a gallium vacancy near the interface of Si3N4 with the two polar faces of Al0.25Ga0.75N (3.2 Å deep in Al0.25Ga0.75N, measured from interface 1 (metal-polar (0001) face of Al0.25Ga0.75N against Si3N4), 4 N neighbours) was studied in TASK (remark: one site in one model; a metastable level in HSE06; a broken-symmetry spin state; the same calculation in HSE06 missed its lab check), where its transition level above valence band of Al0.25Ga0.75N (+1/0) equals 0.29 eV.